Calculated properties

r2SCAN meta-GGA predicts that the Ti5Nb(010) surface [Cm] (8.5 Å thick film) has a computed band gap of 0.00 eV.

As measured, LaGaO3 (R-3c) has a = 5.543, c = 13.437 Å (trigonal). DFT (PBE) predicts that rhombohedral perovskite lanthanum gallate has a lattice constant a of 5.599 Å and a lattice constant c of 13.46 Å.

HSE06 hybrid DFT predicts that the ZrSiC2(11-20) surface [R3m] (6.6 Å thick film) has an ionization potential of 3.96 eV.

r2SCAN meta-GGA gives CoNiCuSn [P2_1/m] a density of states within about 0.2 eV of the Fermi level of 0.594 states/eV per atom, a spin polarisation near the Fermi level of -31.28 % and a largest spin moment on one atom of 1.709 μB.

vdW-DF-cx predicts that the C54 titanium disilicide(001) surface (12.7 Å thick film) (remark: doubtful: it includes the strain energy of another functional's geometry) has a surface energy of 2.27 J/m2.

DFT (PBE) gives cobalt aluminide (CoAl) [P2_13] a density of states within about 0.4 eV of the Fermi level of 0.924 states/eV per atom.

DFT-LDA predicts that Se substituting for Sb in InAl2As2Sb [P3m1] (25% Se) has a computed gap between filled and empty levels of 0.000 eV.

SevenNet-l3i5 (machine-learned potential) predicts that an indium atom occupying a mercury lattice site (next to 1 S and 3 Te) in Hg2STe [R3m] (1 in every 14 substituted) has a substitution energy of -0.75 eV.